Calculated properties

* CaGaAlSe2S2 (P21): DFT-PBEsol (remark: doubtful) direction-averaged optical dielectric constant 5.718, long-wavelength refractive index n∞ averaged over polarisation directions 2.391
* monoclinic MgGa4O7 (C2/c), under 1.5 GPa pressure: r2SCAN+D3(BJ)-ATM direction-averaged optical dielectric constant 3.213, long-wavelength refractive index n∞ averaged over polarisation directions 1.792
* rhombohedral BaBiAsB2O7 (R3): r2SCAN+D3(BJ)-ATM direction-averaged optical dielectric constant 3.737, long-wavelength refractive index n∞ averaged over polarisation directions 1.933, optical birefringence (extraordinary minus ordinary) -0.172
* ScInCl4Br2 (C2): DFT-r2SCAN direction-averaged optical dielectric constant 3.284, long-wavelength refractive index n∞ averaged over polarisation directions 1.812